DFT results

DFT-PBE run on orthorhombic Ca2Si (Pnma), neutral Ca vacancy (3-fold site), 24-atom cell (remark: doubtful: the moment doesn't fit the electron count, so bands are partly filled on this k-mesh) finished: net spin magnetization integrated over the cell = 0.894 Bohr magnetons, highest spin moment of any atom = 0.057 Bohr magnetons